- homogeneous gas reaction in which Co(CO)₃ oxidatively adds HCl to afford CoHCl(CO)₃: r²SCAN-D4//ωB97X-D3(BJ) (remark: the same calculation in ωB97M-V missed its lab check on transition metals' reaction enthalpies; the path may end in a higher isomer of the product) ΔHr(T = 298 K) -61.3 kJ/mol
- formation of Rh(CO)₂ and HCl from RhCl(CO)₂ and a free H atom via gas-phase abstraction: transition-state theory with Eckart tunneling on PBE0-D3(BJ)//ωB97X-D3(BJ) (remark: not checked against measurements; in ωB97M-V at 300 °C it's limited by collisions, so only an upper bound; part of the path wasn't followed, so the barrier may be higher; overstated, as the saddle lies below the reactants) decadic logarithm of the reaction rate constant in cm³ per molecule per second at 100 °C in the high-pressure limit -8.7, decadic logarithm of the reaction rate constant in cm³ per molecule per second at 200 °C in the high-pressure limit -8.6, decadic logarithm of the reaction rate constant in cm³ per molecule per second at 300 °C in the high-pressure limit -8.6, decadic logarithm of the reaction rate constant in cm³ per molecule per second at 400 °C in the high-pressure limit -8.5
- gas-phase dissociative ionization e⁻ + As(SiMe3)Cl2 → AsCl2 + SiMe3⁺ + 2 e⁻: B2GP-PLYP-D3(BJ)//ωB97X-D3(BJ) (remark: not checked against measurements) thermochemical threshold Eth(0 K) 8.94 eV
- wurtzite GaN with Ca on 16.7% of the cation sites and Hf on 16.7% of the cation sites, (0001) film at +2% biaxial strain, one quasi-random Ga32Ca8Hf8N48 cell: DFT-LDA (remark: not checked against measurements) piezoelectric coupling coefficient kt^2 14.7 %
- Pd5Al3 (Pbam), r2SCAN structure, axes c < a < b: r²SCAN + spin-orbit coupling + Boltzmann transport with a constant mean free path (remark: not checked against measurements) transverse Lorentz-force magnetoresistance Δρ/ρ (mean over three axes, B × MFP = 100 T nm) 3.1 %, transverse Lorentz-force magnetoresistance Δρ/ρ (mean over three axes, B × MFP = 1000 T nm) 62 %, longitudinal orbital MR (three-axis average, field × mean free path = 100 T nm) 1.5 %, longitudinal orbital MR (three-axis average, field × mean free path = 1000 T nm) 22 %
- SiO2 on Si(110), Si dangling bond (backed by three Si, a centre of the Pb family) near the interface, 0.9 Å into the Si from interface 1, total charge 0, reaction: Si• + HF → Si-F + H: HISS + transition-state theory with a kT/h prefactor (remark: one path at one site in one model; the released atom ends up bonded, not free; not checked against measurements) log10 of the ZPE-corrected forward rate constant in s⁻¹ at 125 °C 0.7, log10 of the ZPE-corrected forward rate constant in s⁻¹ at 400 °C 5.9, log10(k_reverse [s⁻¹]) at 125 °C, incl. ZPE -2.3, log10(k_reverse [s⁻¹]) at 400 °C, incl. ZPE 4.2
- reaction 55/14 Ni2Si(s) + NiCl2(g) → 2/7 Ni31Si12(s) + 1/2 SiCl4(g): optB88-vdW//rev-vdW-DF2 (remark: this method missed its lab check, putting depositions too far uphill) reaction energy without zero-point or thermal corrections -2.48 eV, reaction Gibbs energy at 200 °C with all gaseous species at partial pressures of 1 bar -1.97 eV, reaction Gibbs energy at 300 °C with all gaseous species at partial pressures of 1 bar -1.86 eV, reaction Gibbs energy at 400 °C with all gaseous species at partial pressures of 1 bar -1.76 eV
- bare, unpassivated (001) surface of the monoclinic polymorph of HfO₂, Cl atom (bonded to 2 Hf of the surface) of reacted TiCl4 (split into Cl3Ti (on Hf and O) and Cl (on Hf)), coverage = 0.95/nm2: r²SCAN ΔSCF on r²SCAN+rVV10 geometries (remark: its lab check passed, but had no case like this; the surface is metastable, as it has a lower form; other products may be lower) Cl 2p3/2 XPS peak position on a binding-energy scale zeroed at the adsorbate-free surface's vacuum level and calibrated with one measured line 203.71 eV
- clean monoclinic ZrO₂(1̄11) surface after O-to-S exchange at 3.0 sites per nm², 1.33 nm² supercell: HSE06//r²SCAN+rVV10 shift of the vacuum level from the unmodified surface, relative to the potential deep in the slab 0.96 eV
- Ca/Ta co-substituted Pca2₁ ZrO₂ (Ca on 3.12% of cation sites, Ta on 6.25% of cation sites), unstressed, one Zr₂₉Ta₂CaO₆₄ SQS, +P to −P along the lowest unconstrained path located, 32 f.u. switched: r²SCAN+rVV10 cell volume per cation at the saddle point 33.95 Å^3, calculated band gap Eg (at the transition state) 4.3 eV
- Hf₀.₅Zr₀.₅O₂ in the polar orthorhombic Pca2_1 structure with Al replacing 12.5% and Ti replacing 6.25% of the cations, charge-balanced by vacancies on 3.12% of the O sites, zero pressure, one Hf₁₃Zr₁₃Al₄Ti₂O₆₂ SQS: HSE06 hybrid DFT (remark: not checked against measurements; the polar phase is strongly distorted; a more distorted form of the stress-free polar phase is lower) mean optical dielectric constant 4.34
- YSi (Cmcm), 0.2 at.% excess Y: RPBE + transition-state theory with r²SCAN vibrations (remark: the same calculation in r2SCAN missed its lab check on diffusion in compounds; a lower path may exist) activation energy for net-transport (not tracer) diffusion of Si along the a axis at 300 °C 3.22 eV, base-10 logarithm of the net-transport diffusion coefficient of silicon along [100], as distinct from its tracer value, in cm²/s at 100 °C -45.8, base-10 logarithm of the net-transport diffusion coefficient of silicon along [100], as distinct from its tracer value, in cm²/s at 300 °C -30.6, base-10 logarithm of the net-transport diffusion coefficient of silicon along [100], as distinct from its tracer value, in cm²/s at 400 °C -26.4